Formula; Space group; Method; Remark; Formation energy per atom [eV/atom]
Li2MgIr3Ni3Ga3; Imm2; BEEF-vdW; -; -0.39
tetragonal ScSi4TaZr4; No. 83; hybrid DFT (HSE06); doubtful: it includes the strain energy of another functional's geometry; -0.92
hexagonal Al3CuGa2Y3; No. 189; DFT (r2SCAN); -; -0.68
Ni4NbWAl6; C2/m; DFT (PBEsol); -; -0.36